Task: estimate the r2SCAN result for monoclinic GaAuLa4 (space group P2_1/m).
Answer: resistivity–mean free path product along the worst axis 36.0 ×10⁻¹⁶ Ω m² and current spin polarisation P 0.0 %